{"compound": "MnRhNiSi", "space_group": "F-43m", "method": "GGA-PBEsol", "volume per atom [Å³ per atom]": 12.1}
{"compound": "Ga5AlN5Sb", "space_group": "Cm", "method": "LDA", "remark": "doubtful", "density of states within about 0.4 eV of the Fermi energy [states/eV per atom]": 0.111}
{"compound": "ordered Hf0.25Ti0.75N", "space_group": "Pm-3m", "method": "r²SCAN", "density of states within about 0.2 eV of the Fermi energy [states/eV per atom]": 0.426, "G_VRH [GPa]": 190.7, "modulus of elasticity (Hill average) [GPa]": 469.3, "elastic constant C11 [GPa]": 627.5, "elastic constant C12 [GPa]": 121.6, "elastic constant C44 [GPa]": 157.6}
{"compound": "Fe3Ni2", "space_group": "P4/mmm", "method": "GGA-PBE", "volume per atom [Å³ per atom]": 11.4}